First-principles data

AlN, (Li(Al) + Y(Al)) complex, charge -1, spin 1/2, about Cs symmetry, nucleus: Al with 4 N at 1.84 to 1.91 Å, 1.84 Å from the atom with the most spin, mean of 2 alike
functional: PBEsol on HSE06 geometries
quadrupole coupling eQVzz/h of ²⁷Al: 4.88 MHz
net spin on the atom (in its Voronoi cell): 0.000 electrons

α-Al2O3 in R-3c, (C(O) + La(Al)) complex, charge +1, spin 1/2, about C1 symmetry, nucleus: Al with 6 O at 1.83 to 2.03 Å, 2.53 Å from the atom with the most spin
functional: PBEsol on HSE06 geometries
remark: this charge is never the stable one; the sign means little, as η is near 1
quadrupole coupling eQVzz/h of ²⁷Al: 2.03 MHz

monoclinic Ga2O3, (Al(Ga) + Ca(Ga)) complex, charge +1, spin 1, on the Ga site with 6 O at a mean 2.00 Å and the Ga site with 6 O at a mean 2.00 Å, about C1 symmetry, nucleus: Al with 6 O at 1.88 to 1.96 Å, part of the defect, 5.24 Å from the atom with the most spin
functional: r²SCAN on HSE06 geometries
quadrupole coupling eQVzz/h of ²⁷Al: 2.52 MHz
net spin on the atom (in its Voronoi cell): -0.007 electrons

hexagonal GeO2, point defect Al(Ge), charge 0, spin 1/2, about C1 symmetry, nucleus: Al with 4 O at 1.70 to 1.87 Å, part of the defect, 1.87 Å from the atom with the most spin
functional: HSE06
remark: HSE06, which gave the structure, may spread the hole too far
quadrupole coupling eQVzz/h of ²⁷Al: 15.5 MHz
field-gradient asymmetry η: 0.34
net spin on the atom (in its Voronoi cell): -0.012 electrons
net s spin on the atom (in its PAW sphere): -0.003 electrons
net p spin on the atom (in its PAW sphere): -0.007 electrons
net d spin on the atom (in its PAW sphere): -0.003 electrons

beta-Si3N4 in P63/m, Al on Si's site next to Al on Si's site, charge -1, spin 1/2, about Cs symmetry, nucleus: Al with 4 N at 1.81 to 1.87 Å, part of the defect, 1.87 Å from the atom with the most spin, mean of 2 alike
functional: HSE06
quadrupole coupling eQVzz/h of ²⁷Al: 4.85 MHz
field-gradient asymmetry η: 0.73
net spin on the atom (in its Voronoi cell): 0.000 electrons
net s spin on the atom (in its PAW sphere): -0.003 electrons
net p spin on the atom (in its PAW sphere): -0.005 electrons
net d spin on the atom (in its PAW sphere): 0.003 electrons

diamond-cubic Ge in Fd-3m, Al on Ge's site next to N on Ge's site, at the measured lattice, charge -1, spin 1/2, about Cs symmetry, nucleus: Al with 1 N at 1.90 Å and 3 Ge at 2.49 to 2.54 Å, part of the defect, 3.61 Å from the atom with the most spin
functional: r²SCAN on HSE06 geometries
remark: this charge is never the stable one
quadrupole coupling eQVzz/h of ²⁷Al: -5.98 MHz
net spin on the atom (in its Voronoi cell): 0.009 electrons

alpha-quartz SiO2 in P3221, Al on Si's site next to Sn on Si's site, charge +1, spin 1, about C1 symmetry, nucleus: Al with 4 O at 1.67 to 1.81 Å, part of the defect, 1.81 Å from the atom with the most spin
functional: HSE06
remark: HSE06, which gave the structure, may spread the hole too far
quadrupole coupling eQVzz/h of ²⁷Al: -15.8 MHz
field-gradient asymmetry η: 0.42
net spin on the atom (in its Voronoi cell): -0.019 electrons
net s spin on the atom (in its PAW sphere): -0.007 electrons
net p spin on the atom (in its PAW sphere): -0.014 electrons
net d spin on the atom (in its PAW sphere): -0.003 electrons

MgO, (Al(Mg) + H(i)) complex, charge +1, spin 1/2, about Cs symmetry, nucleus: Al with 6 O at 1.89 to 1.99 Å, part of the defect, 3.5 Å from the atom with the most spin
functional: DD-PBE0 on HSE06 geometries
remark: this charge is never the stable one
quadrupole coupling eQVzz/h of ²⁷Al: -4.13 MHz
net spin on the atom (in its Voronoi cell): 0.003 electrons